zinc blende GaAs (F-43m), Ti(i) defect, ground-state configuration in each charge state
functional: r2SCAN
lowest principal value of the defect elastic dipole, q = +2, Fermi energy at the valence-band maximum (expansion positive): 7.1 eV
median eigenvalue of Pij for q = +2 and EF = Ev (positive = lattice expansion): 7.1 eV
maximum eigenvalue of the elastic dipole tensor Pij for q = +2 and EF = E_VBM (positive = expansive): 8.0 eV

hexagonal GaN, K(Ga) defect, ground-state configuration in each charge state
functional: DD-r2SCAN
remark: the spin is unsure; not checked against measurements
lowest eigenvalue of the elastic dipole tensor in charge state 0 (positive for lattice expansion): 17.8 eV
intermediate eigenvalue of the elastic dipole tensor in charge state 0 (positive for lattice expansion): 20.5 eV
P1 in the 0 charge state (elastic dipole principal values ordered P1 ≥ P2 ≥ P3, positive for dilatation of the crystal): 20.7 eV

low quartz (SiO2), vanadium substituting for Si, ground-state configuration in each charge state
functional: HSE06
remark: not checked against measurements
lowest principal value of the defect elastic dipole, q = +1, Fermi energy at the valence-band maximum (expansion positive): -0.1 eV
median eigenvalue of Pij for q = +1 and EF = Ev (positive = lattice expansion): 1.4 eV
maximum eigenvalue of the elastic dipole tensor Pij for q = +1 and EF = E_VBM (positive = expansive): 1.6 eV

o-HfO2 (Pca21), S(i) defect, minimum-energy geometry along the jump path
functional: HSE06
remark: a rival form or path lies close; not checked against measurements
lowest principal value of the defect elastic dipole, q = +2, Fermi energy at the valence-band maximum (expansion positive): 6.7 eV
median eigenvalue of Pij for q = +2 and EF = Ev (positive = lattice expansion): 18.3 eV
maximum eigenvalue of the elastic dipole tensor Pij for q = +2 and EF = E_VBM (positive = expansive): 35.2 eV

diamond (C), N(C)-N(C) complex, ground-state configuration in each charge state
functional: r2SCAN
lowest eigenvalue of the elastic dipole tensor in charge state 0 (positive for lattice expansion): -8.1 eV
intermediate eigenvalue of the elastic dipole tensor in charge state 0 (positive for lattice expansion): -8.1 eV
P1 in the 0 charge state (elastic dipole principal values ordered P1 ≥ P2 ≥ P3, positive for dilatation of the crystal): 28.2 eV

ZrHfO4 (Pc), S(O) defect, alloy with ordered site occupancies, energetically preferred defect structure taken separately for each charge
functional: DD-r2SCAN
remark: the supercell may bias an open shell's anisotropy; not checked against measurements
lowest principal value of the defect elastic dipole, q = -1, Fermi energy at the valence-band maximum (expansion positive): 6.8 eV
median eigenvalue of Pij for q = -1 and EF = Ev (positive = lattice expansion): 17.8 eV
maximum eigenvalue of the elastic dipole tensor Pij for q = -1 and EF = E_VBM (positive = expansive): 27.3 eV

θ-Al2O3 (C2/m), N(O)-V(Al) complex, ground-state configuration in each charge state
functional: r2SCAN
remark: the supercell may bias an open shell's anisotropy; not checked against measurements
lowest principal value of the defect elastic dipole, q = +1, Fermi energy at the valence-band maximum (expansion positive): -4.2 eV
median eigenvalue of Pij for q = +1 and EF = Ev (positive = lattice expansion): -1.4 eV
maximum eigenvalue of the elastic dipole tensor Pij for q = +1 and EF = E_VBM (positive = expansive): 12.7 eV

B20 CoSi (P213), Cu(Co) defect
functional: r2SCAN
remark: not checked against measurements
lowest eigenvalue of the elastic dipole tensor (positive for lattice expansion): 3.4 eV
intermediate principal elastic dipole component (sign convention: positive = expansive): 3.4 eV
largest principal value of the elastic dipole tensor (positive for lattice expansion): 5.5 eV

zinc blende SiGe, Pd(Si) defect, alloy with ordered site occupancies, energetically preferred defect structure taken separately for each charge
functional: r2SCAN
remark: the same atoms are lower as another defect; the spin is unsure; not checked against measurements
lowest eigenvalue of the elastic dipole tensor in charge state 0 (positive for lattice expansion): -3.9 eV
intermediate eigenvalue of the elastic dipole tensor in charge state 0 (positive for lattice expansion): -3.9 eV
P1 in the 0 charge state (elastic dipole principal values ordered P1 ≥ P2 ≥ P3, positive for dilatation of the crystal): 9.1 eV

diamond cubic Si (Fd-3m), N(Si)-F(i) complex, ground-state configuration in each charge state
functional: DD-r2SCAN
lowest eigenvalue of the elastic dipole tensor in charge state 0 (positive for lattice expansion): -17.0 eV
intermediate eigenvalue of the elastic dipole tensor in charge state 0 (positive for lattice expansion): -15.3 eV
P1 in the 0 charge state (elastic dipole principal values ordered P1 ≥ P2 ≥ P3, positive for dilatation of the crystal): 14.5 eV

β-Si3N4, V(N) defect, ground-state configuration in each charge state
functional: r2SCAN
remark: not checked against measurements
lowest principal value of the defect elastic dipole, q = -1, Fermi energy at the valence-band maximum (expansion positive): -17.0 eV
median eigenvalue of Pij for q = -1 and EF = Ev (positive = lattice expansion): -6.3 eV
maximum eigenvalue of the elastic dipole tensor Pij for q = -1 and EF = E_VBM (positive = expansive): 12.6 eV

C54 TiSi2, Al(Ti)-V(Ti) complex, minimum-energy geometry along the jump path
functional: PBEsol
remark: a rival form or path lies close; not checked against measurements
lowest eigenvalue of the elastic dipole tensor (positive for lattice expansion): -6.1 eV
intermediate principal elastic dipole component (sign convention: positive = expansive): -1.0 eV
largest principal value of the elastic dipole tensor (positive for lattice expansion): 2.4 eV

hexagonal La2O3 (P-3m1), interstitial Na, in the lowest form on its migration path
functional: HSE06
remark: not checked against measurements
lowest principal value of the defect elastic dipole, q = +1, Fermi energy at the valence-band maximum (expansion positive): 4.2 eV
median eigenvalue of Pij for q = +1 and EF = Ev (positive = lattice expansion): 4.2 eV
maximum eigenvalue of the elastic dipole tensor Pij for q = +1 and EF = E_VBM (positive = expansive): 5.5 eV

anatase TiO2, Cu(Ti) defect, ground-state configuration in each charge state
functional: r2SCAN
remark: the supercell may bias an open shell's anisotropy; not checked against measurements
lowest principal value of the defect elastic dipole, q = -1, Fermi energy at the valence-band maximum (expansion positive): -2.5 eV
median eigenvalue of Pij for q = -1 and EF = Ev (positive = lattice expansion): 1.2 eV
maximum eigenvalue of the elastic dipole tensor Pij for q = -1 and EF = E_VBM (positive = expansive): 1.2 eV

Ge-I, As(Ge)-P(Ge) complex, ground-state configuration in each charge state
functional: r2SCAN
remark: the pair may not be bound
lowest principal value of the defect elastic dipole, q = +1, Fermi energy at the valence-band maximum (expansion positive): -1.9 eV
median eigenvalue of Pij for q = +1 and EF = Ev (positive = lattice expansion): -1.9 eV
maximum eigenvalue of the elastic dipole tensor Pij for q = +1 and EF = E_VBM (positive = expansive): 7.4 eV

C-type Y2O3, F(O) defect, ground-state configuration in each charge state
functional: DD-r2SCAN
remark: not checked against measurements
lowest principal value of the defect elastic dipole, q = +1, Fermi energy at the valence-band maximum (expansion positive): 0.0 eV
median eigenvalue of Pij for q = +1 and EF = Ev (positive = lattice expansion): 1.1 eV
maximum eigenvalue of the elastic dipole tensor Pij for q = +1 and EF = E_VBM (positive = expansive): 1.3 eV

4H-SiC (P63mc), Zr(Si) defect, ground-state configuration in each charge state
functional: DD-r2SCAN
remark: not checked against measurements
lowest eigenvalue of the elastic dipole tensor in charge state 0 (positive for lattice expansion): 11.5 eV
intermediate eigenvalue of the elastic dipole tensor in charge state 0 (positive for lattice expansion): 17.8 eV
P1 in the 0 charge state (elastic dipole principal values ordered P1 ≥ P2 ≥ P3, positive for dilatation of the crystal): 17.8 eV

rock salt ZrN (Fm-3m), B(i) defect, minimum-energy geometry along the jump path
functional: r2SCAN
remark: a rival form or path lies close; not checked against measurements
lowest eigenvalue of the elastic dipole tensor (positive for lattice expansion): 13.3 eV
intermediate principal elastic dipole component (sign convention: positive = expansive): 26.8 eV
largest principal value of the elastic dipole tensor (positive for lattice expansion): 26.8 eV

bixbyite In2O3 (Ia-3), Hf on In's site next to a vacancy of In, in the lowest form on its migration path
functional: r2SCAN
remark: not checked against measurements
lowest principal value of the defect elastic dipole, q = -2, Fermi energy at the valence-band maximum (expansion positive): 1.4 eV
median eigenvalue of Pij for q = -2 and EF = Ev (positive = lattice expansion): 3.0 eV
maximum eigenvalue of the elastic dipole tensor Pij for q = -2 and EF = E_VBM (positive = expansive): 7.7 eV

α-Ti, Hf(Ti) defect
functional: RPBE
remark: the same calculation in PBEsol missed its lab check
lowest eigenvalue of the elastic dipole tensor (positive for lattice expansion): 3.5 eV
intermediate principal elastic dipole component (sign convention: positive = expansive): 3.7 eV
largest principal value of the elastic dipole tensor (positive for lattice expansion): 3.7 eV

m-ZrO2, Cl(O)-H(i) complex, ground-state configuration in each charge state
functional: DD-r2SCAN
remark: not checked against measurements
lowest eigenvalue of the elastic dipole tensor in charge state 0 (positive for lattice expansion): 3.0 eV
intermediate eigenvalue of the elastic dipole tensor in charge state 0 (positive for lattice expansion): 6.9 eV
P1 in the 0 charge state (elastic dipole principal values ordered P1 ≥ P2 ≥ P3, positive for dilatation of the crystal): 18.3 eV

wurtzite ZnO, N(i) defect, ground-state configuration in each charge state
functional: DD-r2SCAN
remark: not checked against measurements
lowest eigenvalue of the elastic dipole tensor in charge state 0 (positive for lattice expansion): 10.3 eV
intermediate eigenvalue of the elastic dipole tensor in charge state 0 (positive for lattice expansion): 10.5 eV
P1 in the 0 charge state (elastic dipole principal values ordered P1 ≥ P2 ≥ P3, positive for dilatation of the crystal): 13.5 eV

β-Ga2O3 (C2/m), Ti(Ga)-O(i) complex, ground-state configuration in each charge state
functional: r2SCAN
remark: not checked against measurements
lowest principal value of the defect elastic dipole, q = +1, Fermi energy at the valence-band maximum (expansion positive): 6.6 eV
median eigenvalue of Pij for q = +1 and EF = Ev (positive = lattice expansion): 9.3 eV
maximum eigenvalue of the elastic dipole tensor Pij for q = +1 and EF = E_VBM (positive = expansive): 12.1 eV

WC-type TaN, Mn(Ta) defect
functional: PBEsol
remark: not checked against measurements
lowest eigenvalue of the elastic dipole tensor (positive for lattice expansion): -10.6 eV
intermediate principal elastic dipole component (sign convention: positive = expansive): -4.9 eV
largest principal value of the elastic dipole tensor (positive for lattice expansion): -4.9 eV